DFT (r2SCAN) predicts that a Zn atom (bonded to 4 O; 3.92 Å from the defect) at interstitial H (charge -1; as H on metal; nearest metals In at 1.8 Å, In at 2.0 Å, Zn at 3.0 Å, Zn at 3.0 Å and Zn at 3.2 Å) in amorphous indium gallium zinc oxide with an atomic ratio of In:Ga:Zn = 1:1:4 (remark: such values missed their lab check; a learned potential made the glass; usually not the lowest form at this charge; includes a lasting rearrangement of the glass) has a ⁶⁷Zn quadrupolar coupling constant C_Q of 25.1 MHz and an electric field gradient asymmetry parameter of 0.51.

DFT (r2SCAN) gives a Zn atom (bonded to 5 O; 2.91 Å from the defect) at an O vacancy holding one H (charge +1; as H on metal; the missing O was bonded to 2 Ga and 2 Zn; nearest metals Zn at 1.6 Å, Zn at 1.9 Å, Ga at 3.1 Å, Zn at 3.1 Å and Ga at 3.2 Å) in amorphous Ga-Zn oxide (Ga:Zn = 1:1) (remark: such values missed their lab check; a learned potential made the glass; includes a lasting rearrangement of the glass) a ⁶⁷Zn quadrupolar coupling constant C_Q of -16.3 MHz and an electric field gradient asymmetry parameter of 0.85.

HSE06 on r²SCAN geometries gives a Zn atom (bonded to 4 O; to 5 O without the defect; 3.28 Å from the defect) at an O vacancy holding two H (charge +2; as one H on metal and a hydroxyl; the missing O was bonded to 1 In, 1 Ga and 2 Zn; nearest metals Ga at 1.8 Å, Zn at 2.1 Å, In at 2.3 Å, Zn at 2.5 Å and Zn at 3.3 Å) in a-InGaZnO4 obtained at a quenching rate of 270 K ps⁻¹ (remark: such values missed their lab check; a learned potential made the glass) a ⁶⁷Zn quadrupolar coupling constant C_Q of 21.4 MHz.

DFT (r2SCAN) gives a Zn atom (bonded to 3 O; to 4 O without the defect; 2.73 Å from the defect) at interstitial H (charge -1; as H on metal; nearest metals Zn at 1.6 Å, Zn at 1.7 Å, Zn at 2.7 Å, Zn at 3.0 Å and Zn at 3.0 Å) in amorphous In-Ga-Zn oxide (In:Ga:Zn = 1:3:6) (remark: such values missed their lab check; a learned potential made the glass; usually not the lowest form at this charge; the sign means little, as η is near 1) a ⁶⁷Zn quadrupolar coupling constant C_Q of 41.5 MHz and an electric field gradient asymmetry parameter of 0.95.

HSE06 on r²SCAN geometries predicts that a Zn atom (bonded to 5 O; 3.92 Å from the defect) at an O vacancy holding one H (charge +1; as H on metal; the missing O was bonded to 2 In and 2 Zn; nearest metals In at 1.9 Å, Zn at 2.5 Å, In at 2.6 Å, Zn at 3.0 Å and Zn at 3.4 Å) in amorphous In-Ga-Zn oxide (In:Ga:Zn = 1:1:2) (remark: such values missed their lab check; a learned potential made the glass) has a ⁶⁷Zn quadrupolar coupling constant C_Q of -16.2 MHz.

DFT (r2SCAN) gives a Zn atom (bonded to 4 O; 2.57 Å from the defect) at an O vacancy holding two H (charge +2; as one H on metal and a hydroxyl; the missing O was bonded to 2 In and 2 Zn; nearest metals Zn at 2.0 Å, In at 2.1 Å, In at 2.6 Å, Zn at 3.0 Å and Zn at 3.0 Å) in amorphous InZnO_x (In/Zn = 1/2) (remark: such values missed their lab check; a learned potential made the glass) a ⁶⁷Zn quadrupolar coupling constant C_Q of 13.9 MHz and an electric field gradient asymmetry parameter of 0.72.

DFT (r2SCAN) gives a Zn atom (bonded to 4 O; 3.71 Å from the defect) at an O vacancy holding two H (charge 0; as two H on metals; the missing O was bonded to 1 In, 1 Ga and 2 Zn; nearest metals Zn at 1.7 Å, Ga at 1.9 Å, Zn at 2.3 Å, In at 2.4 Å and Zn at 3.5 Å) in amorphous indium gallium zinc oxide with an atomic ratio of In:Ga:Zn = 1:3:2 (remark: such values missed their lab check; a learned potential made the glass) a ⁶⁷Zn quadrupolar coupling constant C_Q of 31.1 MHz and an electric field gradient asymmetry parameter of 0.32.

DFT (r2SCAN) predicts that a Zn atom (bonded to 4 O at 1.91 to 2.05 Å) in amorphous InZnO_x (In/Zn = 1/3) (pristine, quenched model 1) (remark: such values missed their lab check; a learned potential made the glass) has a ⁶⁷Zn quadrupolar coupling constant C_Q of 21.6 MHz and an electric field gradient asymmetry parameter of 0.72.